Computed values

crystal; space group; system; theory; ΔE_f [eV]
HfAuAg; I4mm; neutral Au vacancy, 27-atom cell, from the pure elements; PBEsol; 2.11